Simulation summary

ZnInGaO4 (R3m), interstitial H, ordered model, charge +1, no free-carrier scattering, 1e20 defects/cm³ by r2SCAN + T-matrix and Boltzmann transport (remark: this method missed its lab check on dopants that give free carriers; the defect's scattering is probably a little low; the real, disordered material conducts heat much less well; rough, as an atom is too loosely held to be harmonic) → mean phonon-defect scattering rate (0.5 THz) 0.078 ns⁻¹, mean phonon-defect scattering rate (1 THz) 1.2 ns⁻¹, mean phonon-defect scattering rate (1.5 THz) 10 ns⁻¹, mean phonon-defect scattering rate (2 THz) 62 ns⁻¹, mean phonon-defect scattering rate (3 THz) 72 ns⁻¹, mean phonon-defect scattering rate (4 THz) 62 ns⁻¹
gaseous GaMe2(NiPr2) by PBE0-D3(BJ) → Ga-C distance (centre to ligand) 1.961 Å, Ga-N distance (centre to ligand) 1.829 Å, intrinsic atomic orbital charge on the central Ga 0.86 e, Bader charge on the central Ga 1.40 e
amorphous In-Ga-Zn oxide (In:Ga:Zn = 1:1:2), O atom (bonded to 1 In, 1 Ga and 1 Zn; 3.00 Å from the defect) at an O vacancy holding one H (charge -1; as H on metal; the missing O was bonded to 1 In, 1 Ga and 2 Zn; nearest metals Zn at 1.9 Å, Zn at 1.9 Å, In at 2.5 Å, Ga at 2.9 Å and In at 3.4 Å) by r2SCAN (remark: not checked against measurements; a learned potential made the glass; it may ionize in a larger cell; metals trap two of the electrons, and in HSE06 such forms are almost never as stable as charge +1; includes a lasting rearrangement of the glass; without the cell's charged background, about 0.2 eV higher per unit of positive charge; with the core hole its sign may differ) → initial-state O 1s binding-energy shift (relative to its element's mean in the defect-free film) -0.43 eV, initial-state O 1s binding-energy shift (relative to the same atom without the defect) 0.29 eV
InF3 surface with (01-12) orientation, reaction In(OCH3)* + 2 F* → In vacancy + InF2(OCH3)(g) at a top In atom (originally bonded to 6 F), 1.17 nm² cell by RPBE//r2SCAN+rVV10 (remark: not checked against measurements) → desorption energy of the etch product 3.31 eV
TiSi2 (Fddd), randomly placed C atoms on Si sites, 2.9 per 100 lattice sites, or 4% of the Si sites, atoms at rest, averaged over directions by r2SCAN + Kubo-Greenwood on PBEsol geometries (remark: not checked against measurements) → residual resistivity 30.3 μΩ cm, residual resistivity per defect concentration 11 μΩ cm per % of sites
NiCp(NO) adsorbed on Ni/Si-terminated NiSi(111) by rev-vdW-DF2 → zero-point energy change on adsorption -0.02 eV, net Bader charge on the adsorbate -1.98 e, work function change on adsorption (one adsorbate per 1.16 nm²) -0.60 eV, highest harmonic wavenumber of the adsorbate 3159 cm-1
Mo_6/β-Si3N4(10-10) with surface NH2 and NH densities of 4.5 and 4.5 nm⁻², respectively, unreacted with the surface by r2SCAN+rVV10 (remark: this method missed its lab check; may include a change of the surface itself; a lower flat form between the capping groups may have been missed) → energy of the heaped or upright form less the flat-lying form -3.25 eV
unsupported 5-cation-layer Hf0.5Zr0.5O2 (111) slab cleaved from the monoclinic P21/c phase, Hf and Zr in alternate planes, with 5 H2O taken up on each face per 49 Å² cell by r2SCAN+rVV10 (remark: not checked against measurements; some molecules are loosely bound and turn easily; sensitive to the arrangement of H) → mean bond length of O bound to 3 cations (at the face with the higher vacuum level) 2.11 Å, mean Bader charge of O bound to 3 cations (at the face with the higher vacuum level) -1.31 e, mean bond length of O bound to 4 cations (at the face with the higher vacuum level) 2.18 Å, mean Bader charge of O bound to 4 cations (at the face with the higher vacuum level) -1.35 e, mean bond length of OH bound to 1 cation (at the face with the higher vacuum level) 2.14 Å, mean Bader charge of OH bound to 1 cation (at the face with the higher vacuum level) -0.69 e
AlMe3 adsorbed on hydroxylated wurtzite ZnO(0001), with 5.6 bridging OH per nm², coverage 0.92 per nm², intact by r2SCAN+rVV10 (remark: partly dissociated, with a bond stretched by over 18%; the slab has an unscreened polarization field; at best metastable, as a reacted form is lower in r2SCAN+rVV10; a bond of the surface opens) → shortest bond from adsorbate Al to surface Zn 2.80 Å, shortest bond from adsorbate C to surface Zn 2.08 Å, shortest bond from adsorbate Al to surface O 1.86 Å, largest change in Al-C bond length on adsorption 0.363 Å, largest change in C-H bond length on adsorption 0.010 Å
the aqueous equilibrium [Ta(C3H2O4)(OH)3(H2O)] + C3H4O4 ⇌ [Ta(C3H2O4)(C3H3O4)(OH)2(H2O)] + H2O, ligand, in any protonation state: malonate by PBE0-D3(BJ)/SMD//B3LYP-D4 with 12 explicit outer waters (remark: not checked against measurements, and ωB97M-V/SMD's mean absolute error on binding constants is 1.8 log units) → log10 of the equilibrium constant at 25 °C -1.1
gas-phase dissociation Ta(NtBu)(NMe2)⁺ → Ta(NtBu)⁺ + NMe2 by ωB97M-V//ωB97X-D3(BJ) (remark: not checked against measurements; a ground state's spin is unsure; spin-contaminated) → dissociation energy at 0 K 4.43 eV
Hf0.5Zr0.5O2:Ce (Pca2₁, Ce on 9.38% of cation sites), stress-free, one quasi-random Zr15Hf14Ce3O64 cell by PBEsol (remark: not checked against measurements) → calculated band gap (counting any defect levels) 2.06 eV
elementary step SiHSiH* → 2SiH* on the Ru(10-11) surface by harmonic transition-state theory on r2SCAN+rVV10//rev-vdW-DF2 (remark: the same calculation in rev-vdW-DF2 missed its lab check on barriers) → log10 of the backward rate constant in s⁻¹ (300 °C, per site at unit coverages) 5.4
gas-phase reaction Cu(thd)2 + HF → CuF(thd) + Hthd, thd: 2,2,6,6-tetramethyl-3,5-heptanedionato by ωB97M-V//PBE0-D3(BJ) (remark: not checked against measurements) → reaction enthalpy at 298 K 74.6 kJ/mol, Gibbs energy of reaction at 298 K and 1 bar 53 kJ/mol, Gibbs energy of reaction at 500 K and 1 bar 37 kJ/mol, Gibbs energy of reaction at 700 K and 1 bar 22 kJ/mol
the gas-phase dissociative ionization e⁻ + Ir(PH3) → Ir + PH3⁺ + 2 e⁻ by ωB97M-V//ωB97X-D3(BJ) (remark: not checked against measurements; includes a large, rough spin-orbit shift) → thermochemical threshold energy at 0 K 11.80 eV
isolated neutral C–Tc diatomic system, lowest electronic state found, relative to the separate atoms by scalar-relativistic Hartree-Fock (remark: not checked against measurements) → interaction energy (0.45 Å apart) 734.5 eV, interaction energy (0.5 Å apart) 545.0 eV, interaction energy (0.6 Å apart) 313.1 eV, interaction energy (0.7 Å apart) 181.8 eV, interaction energy (0.8 Å apart) 104.7 eV, interaction energy (0.9 Å apart) 58.99 eV
C substituting for one Si atom at a depth of 1.5 Å in Si-terminated CoSi2(111) by BEEF-vdW on rescaled rev-vdW-DF2 geometries (remark: the same calculation in rev-vdW-DF2 missed its lab check on pure metals; the thin clean slab is slightly more stable with its upper planes slid; a whole plane shifted sideways, so it may depend on the slab's size; reference state: a whole plane shifted sideways, so it may depend on the slab's size) → segregation energy (from the like site 6.1 Å deep, negative if this site is favored) -0.11 eV
the gas-phase dissociative ionization e⁻ + ZnCl(OtBu) → ZnCl⁺ + OtBu + 2 e⁻ by PBE0-D3(BJ)//ωB97X-D3(BJ) (remark: not checked against measurements) → thermochemical threshold energy at 0 K 12.41 eV
α-cristobalite SiO2 cut along the (101) plane and hydroxylated to 4.9 Q³ Si–OH groups per nm², etch step (*O)3Si(SH) + HF(g) → (*O)3SiF + H2S(g) (HF replacing SH), 1.63 nm² cell by transition-state theory on rev-vdW-DF2//r2SCAN+rVV10 (remark: r2SCAN+rVV10 missed its lab check on barriers) → log10 of the rate of crossing the barrier in s⁻¹ (from the gas at 1 Torr, per free site, 25 °C) -11.2, log10 of the rate of crossing the barrier in s⁻¹ (from the gas at 1 Torr, per free site, 250 °C) -5.2, log10 of the rate of crossing the barrier in s⁻¹ (from the gas at 1 Torr, per free site, 600 °C) -1.9, log10 of the rate constant of crossing the barrier in s⁻¹ (from the adsorbed state, 25 °C) -9.1, log10 of the rate constant of crossing the barrier in s⁻¹ (from the adsorbed state, 250 °C) 0.1, log10 of the rate constant of crossing the barrier in s⁻¹ (from the adsorbed state, 600 °C) 5.0
(110) 180° domain wall in orthorhombic Pca21 HfO2, with the tetragonal pattern kept and the polar layers shifted by half a cell by PBEsol (remark: not checked against measurements) → wall energy 418.3 mJ/m², barrier for the whole wall to move one step (with oxygen staying in its cation tetrahedron) 38.1 mJ/m², change in polarization across the wall (with oxygen staying in its cation tetrahedron) 108.7 μC/cm²
the reaction CH3CCH* → CH2CCH* + H* on N-terminated ε-TaN(10-11) by harmonic transition-state theory on rev-vdW-DF2 (remark: this method missed its lab check on barriers) → log10 of the forward rate constant in s⁻¹ (200 °C) 9.1, log10 of the forward rate constant in s⁻¹ (300 °C) 9.8, log10 of the forward rate constant in s⁻¹ (400 °C) 10.3, log10 of the backward rate constant in s⁻¹ (300 °C, per site at unit coverages) 2.3, log10 of the reaction probability per collision from the gas (300 °C) 0.0
YAl3N4 (Cm), phosphorus on the yttrium site, an ordered alloy by DD-RSH-CAM (remark: a further charge may be stable) → highest stable charge 2 e, lowest stable charge 0.00 e
chlorine incorporated in place of oxygen in an amorphous oxide of In, Ga and Zn in the atomic ratio 3:2:1 by HSE06 (remark: a learned potential made the glass; not checked against measurements) → standard deviation over sites of the reaction energy of filling the O vacancy (from ½Cl2, charge 0 when empty and +1 when filled, Fermi level at the conduction band minimum) 0.69 eV, standard deviation over sites of the reaction energy of filling the O vacancy (from ½Cl2, charge +2 when empty and +1 when filled, Fermi level at the conduction band minimum) 0.60 eV
tetragonal (P42/nmc) Hf0.5Zr0.5O2 with Si on 6.25% of the cation sites, clamped to the polar phase's (111) plane at -2% biaxial strain, in its own lowest orientation, one quasi-random Hf15Zr15Si2O64 cell by r2SCAN+rVV10 (remark: the tetragonal cell is distorted, and is tetragonal only on average) → density 7.979 g/cm³, effective polar phonon frequency 265 cm-1